Simulation summary

[r2SCAN on HSE06 geometries] rutile GeO2 in P42/mnm, vacancy of O next to a vacancy of O, charge +1, spin 1/2, about C2h symmetry: sum of Ge atomic spin populations = 0.59 electrons, sum of O atomic spin populations = 0.41 electrons
[r2SCAN on HSE06 geometries] zinc-blende SiGe, Hg_Si defect, ordered alloy, charge state 0, S = 1, approximate C3v symmetry (remark: the ground state is unsure): sum of Ge atomic spin populations = 1.20 electrons, sum of Hg atomic spin populations = 0.20 electrons, sum of Si atomic spin populations = 0.59 electrons